Crystal; System; Theory; Remark; Total electron-impact ionization cross section at 8 eV [Å²]; Total electron-impact ionization cross section at 10 eV [Å²]; Total electron-impact ionization cross section at 12 eV [Å²]; Total electron-impact ionization cross section at 15 eV [Å²]; Total electron-impact ionization cross section at 20 eV [Å²]; Total electron-impact ionization cross section at 30 eV [Å²]
gaseous IrCp(py); name: (cyclopentadienyl)(pyridine)iridium; binary-encounter-Bethe (BEB) theory on Hartree-Fock orbitals with an ωB97M-V threshold; "not checked against measurements; Hartree-Fock's electronic state may differ from DFT's"; 0.125; 0.739; 2.26; 5.20; 10.9; 19.5
gaseous ZrCp(NMe2); name: (cyclopentadienyl)(dimethylamido)zirconium; binary-encounter-Bethe (BEB) theory on Hartree-Fock orbitals with an ωB97M-V threshold; "not checked against measurements; Hartree-Fock's electronic state may differ from DFT's"; 1.02; 2.32; 3.99; 6.42; 11.2; 18.1
gaseous Ir(C2H4)2; name: bis(ethylene)iridium; binary-encounter-Bethe (BEB) theory on Hartree-Fock orbitals with an ωB97M-V threshold; "not checked against measurements; Hartree-Fock's electronic state may differ from DFT's"; 0.0650; 0.547; 1.62; 3.65; 7.26; 12.4
gaseous V(OMe)4; name: tetramethoxovanadium; binary-encounter-Bethe (BEB) theory on Hartree-Fock orbitals with an ωB97M-V threshold; "not checked against measurements; Hartree-Fock's electronic state may differ from DFT's"; 0.0320; 0.369; 0.688; 2.07; 5.61; 12.0
gaseous Mo(allyl); name: (allyl)molybdenum; binary-encounter-Bethe (BEB) theory on Hartree-Fock orbitals with an ωB97M-V threshold; "not checked against measurements; Hartree-Fock's electronic state may differ from DFT's"; 0.269; 1.07; 2.40; 4.39; 7.52; 11.5
gaseous Ta(NtBu)(NEt2); name: (tert-butylimido)(diethylamido)tantalum; binary-encounter-Bethe (BEB) theory on Hartree-Fock orbitals with an ωB97M-V threshold; "not checked against measurements; Hartree-Fock's electronic state may differ from DFT's"; 0.631; 1.48; 2.82; 5.48; 11.9; 21.2
gaseous SiMe2(NH2); name: amidodimethylsilicon; binary-encounter-Bethe (BEB) theory on Hartree-Fock orbitals with an ωB97M-V threshold; not checked against measurements; 0.287; 0.696; 1.10; 2.15; 4.81; 8.56
gaseous Rh(C5Me5)(cod); name: (1,5-cyclooctadiene)(pentamethylcyclopentadienyl)rhodium; binary-encounter-Bethe (BEB) theory on Hartree-Fock orbitals with an ωB97M-V threshold; "not checked against measurements; Hartree-Fock's electronic state may differ from DFT's"; 0.517; 1.56; 3.40; 7.58; 17.7; 32.9
gaseous InMe(NMe2)2; name: bis(dimethylamido)(methyl)indium; binary-encounter-Bethe (BEB) theory on Hartree-Fock orbitals with an ωB97M-V threshold; not checked against measurements; 0.118; 0.693; 1.58; 3.40; 8.12; 15.1
gaseous Ta(OMe)4; name: tetramethoxotantalum; binary-encounter-Bethe (BEB) theory on Hartree-Fock orbitals with an ωB97M-V threshold; "not checked against measurements; Hartree-Fock's electronic state may differ from DFT's"; 0.216; 0.504; 0.788; 2.45; 6.34; 13.1
gaseous GaH(NEtMe); name: (ethylmethylamido)hydridogallium; binary-encounter-Bethe (BEB) theory on Hartree-Fock orbitals with an ωB97M-V threshold; not checked against measurements; 0.0682; 0.491; 1.08; 2.33; 5.26; 9.52
gaseous In(allyl)3; name: tris(allyl)indium; binary-encounter-Bethe (BEB) theory on Hartree-Fock orbitals with an ωB97M-V threshold; not checked against measurements; 0.0727; 1.13; 2.43; 5.04; 10.5; 18.6
gaseous Ge(SiH3); name: (silyl)germanium; binary-encounter-Bethe (BEB) theory on Hartree-Fock orbitals with an ωB97M-V threshold; not checked against measurements; 0.0992; 0.871; 1.81; 3.28; 5.51; 8.08
gaseous Co(O2CH); name: (formato)cobalt; binary-encounter-Bethe (BEB) theory on Hartree-Fock orbitals with an ωB97M-V threshold; "not checked against measurements; Hartree-Fock's electronic state may differ from DFT's"; 0.0186; 0.365; 0.673; 1.25; 2.42; 4.45
gaseous ZrMeF; name: fluoro(methyl)zirconium; binary-encounter-Bethe (BEB) theory on Hartree-Fock orbitals with an ωB97M-V threshold; "not checked against measurements; Hartree-Fock's electronic state may differ from DFT's; a ground state's spin is unsure"; 0.325; 0.926; 1.65; 2.66; 4.54; 6.95
gaseous LaCl2; name: lanthanum dichloride; binary-encounter-Bethe (BEB) theory on Hartree-Fock orbitals with an ωB97M-V threshold; "not checked against measurements; Hartree-Fock's electronic state may differ from DFT's"; 0.896; 1.60; 2.11; 4.19; 7.09; 10.1
gaseous Ru(dmbd); name: (2,3-dimethylbutadiene)ruthenium; binary-encounter-Bethe (BEB) theory on Hartree-Fock orbitals with an ωB97M-V threshold; "not checked against measurements; Hartree-Fock's electronic state may differ from DFT's"; 1.04; 2.38; 4.09; 6.74; 11.7; 18.3
gaseous Re(NH2); name: amidorhenium; binary-encounter-Bethe (BEB) theory on Hartree-Fock orbitals with an ωB97M-V threshold; "not checked against measurements; Hartree-Fock's electronic state may differ from DFT's"; 0.150; 0.691; 1.40; 2.65; 4.48; 6.68
gaseous ZrMeCl2; name: dichloro(methyl)zirconium; binary-encounter-Bethe (BEB) theory on Hartree-Fock orbitals with an ωB97M-V threshold; "not checked against measurements; Hartree-Fock's electronic state may differ from DFT's"; 0.0474; 0.317; 0.640; 2.15; 5.61; 9.82
gaseous RuCpCl; name: chloro(cyclopentadienyl)ruthenium; binary-encounter-Bethe (BEB) theory on Hartree-Fock orbitals with an ωB97M-V threshold; "not checked against measurements; Hartree-Fock's electronic state may differ from DFT's"; 0.00856; 0.367; 1.26; 3.43; 7.33; 12.9
gaseous Si(SiMe3)F2; name: difluoro(trimethylsilyl)silicon; binary-encounter-Bethe (BEB) theory on Hartree-Fock orbitals with an ωB97M-V threshold; not checked against measurements; 0.0677; 0.385; 0.696; 1.77; 4.97; 10.2
gaseous HfOF; name: fluorooxohafnium; binary-encounter-Bethe (BEB) theory on Hartree-Fock orbitals with an ωB97M-V threshold; "not checked against measurements; Hartree-Fock's electronic state may differ from DFT's"; 0.0223; 0.395; 0.722; 1.50; 2.80; 4.62
gaseous Pt(acac)2; name: bis(acetylacetonato)platinum; binary-encounter-Bethe (BEB) theory on Hartree-Fock orbitals with an ωB97M-V threshold; "not checked against measurements; Hartree-Fock's electronic state may differ from DFT's"; 0.0554; 0.551; 1.66; 4.00; 10.3; 20.7
gaseous Co(CO)2; name: dicarbonylcobalt; binary-encounter-Bethe (BEB) theory on Hartree-Fock orbitals with an ωB97M-V threshold; "not checked against measurements; Hartree-Fock's electronic state may differ from DFT's"; 0.150; 0.519; 0.877; 1.30; 2.48; 4.91